Pca2_1 ZrO2 (001) slab in vacuum (6 cation layers), polar axis c, 1×2 cell, with 1 × (F⁻ added on the positive face and O replaced by F on the negative face) per 53 Å² cell / r²SCAN+rVV10 (remark: not checked against measurements) / average M–F_2c bond length on the negative polar face 2.18 Å / mean net atomic charge from Bader analysis for fluorine bonded to 2 cations on the face at the negative end of the polarisation -0.78 e / average M–O_2c bond length on the negative polar face 1.97 Å / mean net atomic charge from Bader analysis for oxygen bonded to 2 cations on the face at the negative end of the polarisation -1.23 e / average M–O_3c bond length on the negative polar face 2.14 Å / mean net atomic charge from Bader analysis for oxygen bonded to 3 cations on the face at the negative end of the polarisation -1.35 e
freestanding (001)-oriented tetragonal Hf0.5Zr0.5O2 (P42/nmc) thin film with a thickness of 8 cation layers, indexed on a 3.6 × 3.6 × 5.2 Å cell, Hf and Zr in alternate planes, with 2 × (O replaced by 2 F) on each face per 26 Å² cell / r²SCAN+rVV10 (remark: not checked against measurements; the film left that phase as it relaxed, and what it became depends on the search) / average bond length of 2-fold coordinated surface F 2.13 Å / avg. Bader charge of surface F (CN = 2) -0.73 e